Simulation summary

Compound	Symmetry	Theory	Lattice parameter a [Å]	Lattice constant c [Å]
Nb₁₀Cr₃Si	P6₃/mmc, #194	GGA-PBE	8.196	8.275